the gas-phase dissociative electron attachment e⁻ + C6H5F → Ph + F⁻, parent molecule: fluorobenzene
functional: PBE0-D3(BJ)//ωB97X-D3(BJ)
remark: not checked against measurements
0 K thermochemical threshold energy: 2.15 eV

appearance of O⁺ from gaseous AsOF3 under electron impact (co-products: AsF3 + 2 e⁻)
functional: B2GP-PLYP-D3(BJ)//ωB97X-D3(BJ)
remark: not checked against measurements
0 K thermochemical threshold energy: 16.39 eV

S⁺ production in the gas phase through e⁻ + SF → S⁺ + F + 2e⁻
functional: r2SCAN-D4//ωB97X-D3(BJ)
remark: not checked against measurements
0 K thermochemical threshold energy: 14.09 eV

gas-phase dissociative ionization e⁻ + RuCpEt(CO)2 → RuCp(CO)2⁺ + C2H5 + 2 e⁻
functional: PBE0-D3(BJ)//ωB97X-D3(BJ)
remark: not checked against measurements
0 K thermochemical threshold energy: 9.06 eV

gas-phase dissociative ionization e⁻ + SiCl(NMe2)2 → SiCl(NMe2)⁺ + NMe2 + 2 e⁻
functional: r2SCAN-D4//ωB97X-D3(BJ)
remark: not checked against measurements
0 K thermochemical threshold energy: 10.28 eV

gas-phase ion-pair process e⁻ + MoCl2(NH2) → MoCl2⁺ + NH2⁻ + e⁻
functional: B2GP-PLYP-D3(BJ)//ωB97X-D3(BJ)
remark: not checked against measurements
0 K thermochemical threshold energy: 11.62 eV

gas-phase dissociative electron attachment e⁻ + TiMeCl3 → TiCl3⁻ + CH3
functional: B2GP-PLYP-D3(BJ)//ωB97X-D3(BJ)
remark: not checked against measurements
0 K thermochemical threshold energy: 0.31 eV

gas-phase dissociative electron attachment e⁻ + dmae → CH2NMe2⁻ + HCHO, parent molecule: 2-dimethylaminoethoxyl radical
functional: B2GP-PLYP-D3(BJ)//ωB97X-D3(BJ)
remark: not checked against measurements
0 K thermochemical threshold energy: 0.40 eV

the gas-phase dissociative ionization e⁻ + BCl2(Me-amd) → BCl2 + Me-amd⁺ (rearranged) + 2 e⁻, Me-amd: N,N'-dimethylacetamidinato
functional: ωB97M-V//ωB97X-D3(BJ)
remark: not checked against measurements
0 K thermochemical threshold energy: 13.59 eV

the gas-phase dissociative electron attachment e⁻ + InH2(NiPr2) → InH(NiPr2) + H⁻
functional: ωB97M-V//ωB97X-D3(BJ)
remark: not checked against measurements
0 K thermochemical threshold energy: 2.31 eV

the gas-phase dissociative ionization e⁻ + ZrCpCl3 → ZrCl3⁺ + Cp + 2 e⁻
functional: PBE0-D3(BJ)//ωB97X-D3(BJ)
remark: not checked against measurements
0 K thermochemical threshold energy: 11.99 eV

gas-phase dissociative ionization e⁻ + AuMe(PH3) → AuMe + PH3⁺ + 2 e⁻
functional: r2SCAN-D4//ωB97X-D3(BJ)
remark: not checked against measurements
0 K thermochemical threshold energy: 11.19 eV

gas-phase dissociative electron attachment e⁻ + Si(NMe2)3(OiPr) → Si(NMe2)2(OiPr) + NMe2⁻
functional: B2GP-PLYP-D3(BJ)//ωB97X-D3(BJ)
remark: not checked against measurements
0 K thermochemical threshold energy: 3.81 eV

gas-phase dissociative electron attachment e⁻ + Ir(C5Me5)(cod) → Ir(cod)⁻ + C5Me5, cod: 1,5-cyclooctadiene
functional: r2SCAN-D4//ωB97X-D3(BJ)
remark: not checked against measurements
0 K thermochemical threshold energy: 4.23 eV

gas-phase DEA reaction CFCl + e⁻ → CCl + F⁻
functional: PBE0-D3(BJ)//ωB97X-D3(BJ)
remark: not checked against measurements
0 K thermochemical threshold energy: 1.67 eV

RhF⁺ + NH2 + 2e⁻ channel in electron ionization of gas-phase RhF(NH2)
functional: CCSD(T)//ωB97X-D3(BJ)
remark: not checked against measurements; a ground state's spin is unsure
0 K thermochemical threshold energy: 11.97 eV

gas-phase dissociative electron attachment e⁻ + Si(iPr)Cl3 → Si(iPr)Cl2 + Cl⁻
functional: B2GP-PLYP-D3(BJ)//ωB97X-D3(BJ)
remark: not checked against measurements
0 K thermochemical threshold energy: 1.23 eV

gas-phase DEA reaction SiH2(PH3) + e⁻ → SiH(PH3) + H⁻
functional: r2SCAN-D4//ωB97X-D3(BJ)
remark: not checked against measurements
0 K thermochemical threshold energy: 2.37 eV

reaction AlF2I(g) + e⁻ → AlFI⁺(g) + F⁻(g) + e⁻
functional: B2GP-PLYP-D3(BJ)//ωB97X-D3(BJ)
remark: not checked against measurements
0 K thermochemical threshold energy: 10.86 eV

reaction CuCl(PF3)(g) + e⁻ → CuCl⁻(g) + PF3⁺(g) + e⁻
functional: B2GP-PLYP-D3(BJ)//ωB97X-D3(BJ)
remark: not checked against measurements
0 K thermochemical threshold energy: 11.65 eV

gas-phase dissociative electron attachment e⁻ + InH(NMe2)2 → In(NMe2)2⁻ + H
functional: r2SCAN-D4//ωB97X-D3(BJ)
remark: not checked against measurements
0 K thermochemical threshold energy: 0.82 eV

electron-impact cracking of SiFCl2 gas to SiCl2⁺ + F + 2e⁻
functional: PBE0-D3(BJ)//ωB97X-D3(BJ)
remark: not checked against measurements
0 K thermochemical threshold energy: 14.09 eV

gas-phase DEA reaction CFClBr + e⁻ → CClBr + F⁻
functional: B2GP-PLYP-D3(BJ)//ωB97X-D3(BJ)
remark: not checked against measurements
0 K thermochemical threshold energy: 0.86 eV

CoCl(OH)⁻ formation by electron attachment to gas-phase CoCl2(OH) with loss of a neutral chlorine atom
functional: r2SCAN-D4//ωB97X-D3(BJ)
remark: not checked against measurements
0 K thermochemical threshold energy: 0.76 eV

gas-phase dissociative ionization e⁻ + ZnMe2 → ZnMe⁺ + CH3 + 2 e⁻
functional: CCSD(T)//ωB97X-D3(BJ)
remark: not checked against measurements
0 K thermochemical threshold energy: 10.47 eV

gas-phase dissociative electron attachment e⁻ + V(NMe2)4 → V(NMe2)3 + NMe2⁻
functional: B2GP-PLYP-D3(BJ)//ωB97X-D3(BJ)
remark: not checked against measurements
0 K thermochemical threshold energy: 2.88 eV

gas-phase dissociative ionization e⁻ + Me-amd → CH3NCNCH3 + CH3⁺ + 2 e⁻, parent molecule: the neutral radical of the N,N'-dimethylacetamidinato ligand
functional: B2GP-PLYP-D3(BJ)//ωB97X-D3(BJ)
remark: not checked against measurements
0 K thermochemical threshold energy: 10.65 eV

RhCl(NH2)⁻ formation by electron attachment to gas-phase RhCl2(NH2) with loss of a neutral chlorine atom
functional: B2GP-PLYP-D3(BJ)//ωB97X-D3(BJ)
remark: not checked against measurements; a ground state's spin is unsure
0 K thermochemical threshold energy: 0.60 eV

the gas-phase dissociative ionization e⁻ + Co(O2CH) → Co + O2CH⁺ (rearranged) + 2 e⁻
functional: PBE0-D3(BJ)//ωB97X-D3(BJ)
remark: not checked against measurements
0 K thermochemical threshold energy: 11.39 eV

the gas-phase dissociative ionization e⁻ + Rh(allyl)2 → Rh(allyl)⁺ + allyl + 2 e⁻
functional: r2SCAN-D4//ωB97X-D3(BJ)
remark: not checked against measurements
0 K thermochemical threshold energy: 9.57 eV

gas-phase dissociative electron attachment e⁻ + MoCpH(CO)2 → MoCp(CO)2 + H⁻
functional: B2GP-PLYP-D3(BJ)//ωB97X-D3(BJ)
remark: not checked against measurements; a ground state's spin is unsure
0 K thermochemical threshold energy: 2.15 eV

gas-phase dissociative ionization e⁻ + SiH3(SiMe3) → SiH2(SiMe3) + H⁺ + 2 e⁻
functional: PBE0-D3(BJ)//ωB97X-D3(BJ)
remark: not checked against measurements
0 K thermochemical threshold energy: 17.20 eV